DFT results

Task: estimate the rev-vdW-DF2 result for Ti(CH3)Cl3 adsorbed on the C2H5-precovered Al-terminated Al3Ti(110) surface (5.7 C2H5/nm²) (lateral cell area: 1.4 nm²) (remark: this method missed its lab check on clean surfaces; an adsorbed state may be short-lived; it binds differently on the clean surface).
Answer: change in adsorption energy relative to the clean surface (positive = weaker binding) 1.88 eV

Q: What does rev-vdW-DF2 give for N2H4 adsorbed on Ru(0001) precovered with 1.9 (MeCp) per nm² (1.59 nm² cell) (remark: this method missed its lab check on clean surfaces; the clean surface's cell may differ in width)?
A: The change in adsorption energy relative to the clean surface (positive = weaker binding) is 0.61 eV.

Q: What does r²SCAN+rVV10//rev-vdW-DF2 give for HCOOH on Cl-precovered Ir(111) (7.8 Cl/nm²) (lateral cell area: 1.03 nm²) (remark: the same calculation in rev-vdW-DF2 missed its lab check on clean surfaces; the search may have missed a lower arrangement of the layer; it binds differently on the clean surface)?
A: The change in adsorption energy relative to the clean surface (positive = weaker binding) is 0.61 eV.

Task: estimate the RPBE//rev-vdW-DF2 result for CH3CHOH adsorbed on Rh(111) precovered with 2.5 Me-amd per nm² (1.57 nm² cell, Me-amd: N,N'-dimethylacetamidinate) (remark: the same calculation in rev-vdW-DF2 missed its lab check on clean surfaces; the clean surface's cell may differ in width).
Answer: change in adsorption energy relative to the clean surface (positive = weaker binding) 0.56 eV

Task: estimate the rev-vdW-DF2 result for BH3_ad on the molybdenum (110) facet already bearing Cp ligands at a surface density of 2.3 nm⁻² (lateral cell area: 1.75 nm²) (remark: this method missed its lab check on clean surfaces; the clean surface's cell may differ in width).
Answer: change in adsorption energy relative to the clean surface (positive = weaker binding) -0.19 eV

Q: What does optB88-vdW//rev-vdW-DF2 give for Cu(P(CH3)3)Cp adsorbed on Al-terminated θ-CuAl2(001) precovered with 3.3 (Cp) per nm² (lateral cell area: 1.83 nm²) (remark: the same calculation in rev-vdW-DF2 missed its lab check on clean surfaces; the search may have missed a lower arrangement of the layer; it binds differently on the clean surface)?
A: The change in adsorption energy relative to the clean surface (positive = weaker binding) is 0.94 eV.

Q: What does rev-vdW-DF2 give for Ni(cyclo[C(CHCH3)CHCHCHCH])(EtCp) adsorbed on Ni/Si-terminated NiSi(111) precovered with 1.3 (EtCp) per nm² (lateral cell area: 1.54 nm²) (remark: this method missed its lab check on clean surfaces; an adsorbed state may be short-lived)?
A: The change in adsorption energy relative to the clean surface (positive = weaker binding) is 0.73 eV.

Q: What does r²SCAN+rVV10//rev-vdW-DF2 give for MoO2Br2 adsorbed on the Si-terminated Mo3Si(110) surface pre-covered by 5.9 I nm⁻² (lateral cell area: 1.35 nm²) (remark: the same calculation in rev-vdW-DF2 missed its lab check on clean surfaces; the layer rearranges into a higher form than its reference, and a lower one may exist; it may split as it lands)?
A: The change in adsorption energy relative to the clean surface (positive = weaker binding) is 2.72 eV.

Q: What does rev-vdW-DF2 give for atomic H adsorbed on Co/Si-terminated CoSi(100) precovered with 0.6 iPr-dad per nm² (1.56 nm² cell, iPr-dad: 1,4-diisopropyl-1,4-diazabutadiene) (remark: this method missed its lab check on clean surfaces; the clean surface's cell may differ in width)?
A: The change in adsorption energy relative to the clean surface (positive = weaker binding) is -0.16 eV.

Q: What does rev-vdW-DF2 give for SiH3SiHSiH3* on Si-terminated NbSi2(10-12) precovered with 13.7 Si*/nm² (lateral cell area: 1.53 nm²) (remark: this method missed its lab check on clean surfaces; an adsorbed state may be short-lived; the layer has a lower arrangement that the search missed)?
A: The change in adsorption energy relative to the clean surface (positive = weaker binding) is 0.69 eV.

Q: What does RPBE//rev-vdW-DF2 give for Ru(C6H6)(chd) adsorbed on Al-terminated RuAl(100) precovered with 16.1 H per nm² (1.61 nm² cell, chd: 1,3-cyclohexadiene) (remark: the same calculation in rev-vdW-DF2 missed its lab check on clean surfaces; it binds differently on the clean surface)?
A: The change in adsorption energy relative to the clean surface (positive = weaker binding) is -0.29 eV.

Task: estimate the r²SCAN+rVV10//rev-vdW-DF2 result for Al(CH3)2Cl adsorbed on Al/Ni-terminated NiAl(110) precovered with 1.2 iPr-dad per nm² (1.64 nm² cell, iPr-dad: 1,4-diisopropyl-1,4-diazabutadiene) (remark: the same calculation in rev-vdW-DF2 missed its lab check on clean surfaces; the clean surface's cell may differ in width).
Answer: change in adsorption energy relative to the clean surface (positive = weaker binding) -0.24 eV

Q: What does optB88-vdW//rev-vdW-DF2 give for SiH3N(CH3)2 adsorbed on Si-terminated tetragonal WSi2(112) precovered with 4.0 N(CH3)2 per nm² (1.24 nm² cell) (remark: the same calculation in rev-vdW-DF2 missed its lab check on clean surfaces; it binds differently on the clean surface)?
A: The change in adsorption energy relative to the clean surface (positive = weaker binding) is 0.81 eV.

Q: What does r²SCAN+rVV10//rev-vdW-DF2 give for SiH2Cl2 adsorbed on Ni-terminated δ-Ni2Si(100) (axes b < a < c) precovered with 13.4 Si per nm² (lateral cell area: 1.05 nm²) (remark: the same calculation in rev-vdW-DF2 missed its lab check on clean surfaces; it may split as it lands; it binds differently on the clean surface)?
A: The change in adsorption energy relative to the clean surface (positive = weaker binding) is 1.72 eV.

Q: What does rev-vdW-DF2 give for SiH4 adsorbed on Ru/Si-terminated CsCl-type RuSi(110) precovered with 6.2 CO per nm² (lateral cell area: 0.97 nm²) (remark: this method missed its lab check on clean surfaces; it may split as it lands; an adsorbed state may be short-lived)?
A: The change in adsorption energy relative to the clean surface (positive = weaker binding) is 0.61 eV.